Compound & Space group & Case & Method & Result \\
\hline
CuIn2GeO6 & C2/c & - & DFT-r2SCAN & formation energy per atom -1.6 eV atom⁻¹ \\
Mg3Fe9O15N & R3m & - & DFT-r2SCAN & atomic volume 11 Å3/atom \\
Sr$_{3}$As$_{4}$O$_{12}$I$_{2}$ & P-3 & - & r2SCAN+rVV10 & net magnetization 0.0 μ_B/atom \\
FeAlW$_{2}$O$_{6}$F$_{6}$ & R3 & - & r2SCAN+U+rVV10 & highest magnetic moment on any atom 4.05 μB; saturation magnetization 0.00 T; energy gain of the FM state over the most stable alternative spin configuration -7.3 meV per magnetic atom \\
Na$_{7}$NbO$_{6}$ & P2$_{1}$3 & (100) surface plane & DFT-r2SCAN & surface formation energy 0.6 J m⁻² \\
KMnGa$_{3}$ & Pm-3m & - & DFT-r2SCAN & K$_{0}$ 55 GPa \\
superfluorous phase B (Mg$_{10}$Si$_{3}$O$_{14}$F$_{4}$) & - & - & G0W0 with the Bethe-Salpeter equation (from r2SCAN) & theoretical optical gap E$_{opt}$ from G_0W_0 plus the Bethe-Salpeter equation 8.05 eV; G0W0-BSE energy of the first direct exciton 8.06 eV; theoretical excitonic binding energy entering the optical bandgap 0.75 eV \\
CuFe$_{2}$GeC$_{2}$O$_{4}$F$_{12}$ & P-1 & - & DFT-HSE06 & theoretical electronic band gap 4.4 eV \\
LuCuO$_{3}$ & Pnma & - & r2SCAN+U & shear modulus G 88 GPa; Young's modulus of elasticity 231 GPa \\
HfTcSb & F-43m & - & DFT-r2SCAN & formation energy per atom -0.2 eV atom⁻¹ \\
P$_{12}$O$_{25}$ & Pmn2$_{1}$ & - & DFT-HSE06 & theoretical electronic band gap 6.3 eV \\
Sn$_{3}$Ge$_{5}$ & P-3 & - & DFT-r2SCAN & crystallographic density D$_{x}$ 5.47 g/cm³; E$_{hull}$ (compound itself excluded from the hull) 61 meV/atom; crystal binding energy relative to isolated atoms 3.59 eV atom⁻¹; DOS(E$_{F}$) 0.09 per eV per atom \\